We ran G0W0@r²SCAN, before the exciton on LiZn2Ta2F15 in R-3c, no. 167 and found that its calculated G₀W₀ quasiparticle gap (excitonic effects neglected) is 8.89 eV.
When BeMoO4 in I-4 is calculated with G0W0@r²SCAN, before the exciton, the calculated G₀W₀ quasiparticle gap (excitonic effects neglected) is 7.15 eV.
We ran G0W0@r²SCAN, before the exciton on Li2Ca2IF5 in P4/nmm, no. 129 and found that its calculated G₀W₀ quasiparticle gap (excitonic effects neglected) is 6.91 eV.
When AlN in Pm-3n is calculated with G0W0@r²SCAN, before the exciton, the calculated G₀W₀ quasiparticle gap (excitonic effects neglected) is 4.74 eV.
We ran G0W0@r²SCAN, before the exciton on AlSbO4 (aluminum antimonate) in I41md, no. 109 and found that its calculated G₀W₀ quasiparticle gap (excitonic effects neglected) is 4.35 eV.
We ran G0W0@r²SCAN, before the exciton on Dy(IO3)3 (dysprosium iodate) in P21/c, no. 14 (remark: 4f levels left out) and found that its calculated G₀W₀ quasiparticle gap (excitonic effects neglected) is 5.72 eV.
We ran G0W0@r²SCAN, before the exciton on Zr3Sn7O20 in P2/m and found that its calculated G₀W₀ quasiparticle gap (excitonic effects neglected) is 3.78 eV.
When CaMg2Zr3N6 in Fddd, no. 70 is calculated with G0W0@r²SCAN, before the exciton, the calculated G₀W₀ quasiparticle gap (excitonic effects neglected) is 1.39 eV.
We ran G0W0@r²SCAN, before the exciton on Na2Ba2(O2)3 in C2/m, no. 12 and found that its calculated G₀W₀ quasiparticle gap (excitonic effects neglected) is 5.64 eV.
When GaNbSi22O48 in C2, no. 5 is calculated with G0W0@r²SCAN, before the exciton, the calculated G₀W₀ quasiparticle gap (excitonic effects neglected) is 7.03 eV.
We ran G0W0@r²SCAN, before the exciton on Li2BaSnS4 in I-42m, no. 121 and found that its calculated G₀W₀ quasiparticle gap (excitonic effects neglected) is 4.33 eV.
We ran G0W0@r²SCAN, before the exciton on LaTiTaO6 in P312 and found that its calculated G₀W₀ quasiparticle gap (excitonic effects neglected) is 5.64 eV.